Simulation summary

| Compound | System | Theory | Remark | ¹⁷O C_Q [MHz] |
|---|---|---|---|---|
| reduced-density amorphous InGaZnO<sub>4</sub> (ρ = 5.24 g cm⁻³) | O atom (bonded to 1 In, 2 Ga and 1 Zn at 1.90 to 2.37 Å), defect-free, quenched sample 1 | LAK on r²SCAN geometries | such values missed their lab check; a learned potential made the glass | 3.51 |